formula, symmetry, case, functional, formation enthalpy [eV per atom]
Pb3Si3N8, C2, -, PET-MAD-S 1.6 (machine-learned potential), 0.02
tetragonal Sn2Pb2SeS3, "I4/mmm, no. 139", -, PET-OMAD-S (machine-learned potential), -0.50
orthorhombic TaNbB2, "Amm2, no. 38", -, PET-OMAD-S (machine-learned potential), -0.86
Hf3ZrSe8, -, two-dimensional structure, r2SCAN, -1.55